Calculated properties

- Nb3Se2 (I4/mmm): DFT-r2SCAN G 36 GPa, elastic modulus (E) 89 GPa